Calculated properties

reaction Al(CH3)3Cl* + ZrCl3* → Al(CH3)2Cl* + Zr(CH3)Cl3* on D0₂₃-structured ZrAl3(110) with Al termination
functional: optB88-vdW//rev-vdW-DF2
remark: this method puts whole depositions too far uphill
reaction energy with each species adsorbed separately: -1.04 eV

amorphous multicomponent oxide with In, Ga and Zn cations in a mole ratio of 2:3:1, Ga atom (bonded to 5 O; 3.95 Å from the defect) at an O vacancy (charge 0; the missing O was bonded to 1 In, 1 Ga and 1 Zn; nearest metals In at 1.8 Å, Ga at 2.0 Å, Zn at 2.2 Å, In at 3.3 Å and In at 3.5 Å)
functional: r2SCAN
remark: such values missed their lab check; a learned potential made the glass; includes a lasting rearrangement of the glass; the sign means little, as η is near 1
⁷¹Ga quadrupole coupling constant (C_Q): -13.6 MHz
quadrupole asymmetry parameter η: 0.90

zincblende ZnS(110) surface with one H2S adsorbed per surface Zn atom and 1/3 of the molecules dissociated to SH + H, band of the wag of SH2 bonded to Zn (mixed with the rock of SH2 bonded to Zn; the lower in wavenumber of 2 such; one mode per cell) at the reacting site after the step S-H* + HfCl4 → S-HfCl3* + HCl, computational cell 1.2 nm² in area
functional: PBEsol
remark: the product may have lower forms
band position (harmonic approximation): 468 cm^-1

polar Pca2₁ Hf0.5Zr0.5O2 containing Tb on 18.8% of cation sites together with compensating O-site vacancies on 4.69% of O sites, zero stress, one Hf13Zr13Tb6O61 special quasirandom structure (SQS)
functional: r²SCAN+rVV10
remark: the polar phase is strongly distorted; a more distorted form of the stress-free polar phase is lower
mean Bader charge on Tb atoms: 2.20 e
mean Bader charge on Hf atoms: 2.72 e
mean Bader charge on Zr atoms: 2.67 e
mean Bader charge on O atoms: -1.37 e